| Crystal | Symmetry | Theory | Remark | Electron band mass [m_0] |
|---|---|---|---|---|
| Au3TaSeTe3 | R3m | optB88-vdW | - | 0.23 |
| Ag$_2$HgZrTe$_4$ | I$\bar{4}$2m, No. 121 | N12 | doubtful: the gap is so narrow that the bands may be inverted | 0.32 |
| NaLi$_3$TiS$_4$ | P$\bar{4}$3m, No. 215 | r2SCAN | doubtful | 2.34 |
| InSb$_3$N$_2$As$_2$ | P3m1, No. 156 | r2SCAN | - | 0.59 |
| Mg$_2$Cd$_2$STe$_3$ | Cm, No. 8 | HSEsol | - | 0.17 |
| Fr2Na3I3Cl2 | Cm | r2SCAN | - | 0.34 |
| CsRbCd$_2$P$_2$ | P$\bar{3}$m1, No. 164 | PBEsol | - | 0.04 |
| Ga2AlPAs2 | Cm | LDA | doubtful | 0.09 |
| Ca$_2$SnSe$_2$S$_2$ | Pbam, No. 55 | r2SCAN | - | 0.32 |
| CuIn$_3$P$_2$Te$_2$ | P$\bar{4}$m2, No. 115 | r2SCAN | doubtful: the gap is so narrow that the bands may be inverted | 0.04 |
| Sr3SSe2 | P-3m1 | LDA | - | 0.37 |
| Sr$_2$MoWO$_8$ | I$\bar{4}$, No. 82 | WC | doubtful | 3.14 |
| MgCu2SiS4 | I-42m | PBEsol | - | 0.23 |
| Sr$_5$SeS$_3$Te | Cm, No. 8 | BEEF-vdW | doubtful | 0.43 |
| Cs$_2$Li$_3$AgCl$_4$I$_2$ | P1, No. 1 | PBEsol | - | 0.43 |
| Mg$_2$Hg$_2$SeTe$_3$ | P$\bar{4}$m2, No. 115 | r2SCAN+rVV10 | - | 0.11 |
| Na$_4$RaP$_2$ | R$\bar{3}$m, No. 166 | r2SCAN | - | 0.15 |
| Pb4SnS4Se | R-3m | HISS | doubtful | 0.16 |
| Al$_4$AsSb$_3$ | Amm2, No. 38 | r2SCAN | - | 0.15 |
| Cu$_2$HgSiS$_4$ | I$\bar{4}$2m, No. 121 | PBEsol | - | 0.13 |
| Hf$_2$TiO$_6$ | C2/m, No. 12 | r2SCAN | - | 1.86 |
| RbNaCaH$_4$ | I4mm, No. 107 | PBEsol | - | 0.89 |
| Cu$_2$MgTiS$_2$Se$_2$ | Fmm2, No. 42 | r2SCAN+rVV10 | - | 0.78 |
| Zn$_4$VPN$_6$ | Cm, No. 8 | mBJ | - | 1.39 |